Calculated properties

Crystal; Symmetry; Method; Result
CdBeS₂; Pmc2₁, no. 26; hybrid DFT (HSE06); "computed minimum direct band gap 3.25 eV; computed energy gap including spin-orbit interaction 3.25 eV"
K₈SnP₄; Fd3̄m, no. 227; r2SCAN+rVV10; "nearest-neighbour Sn–P distance 2.61 Å; nearest-neighbour K–Sn distance 3.26 Å; nearest-neighbour K–P distance 3.38 Å"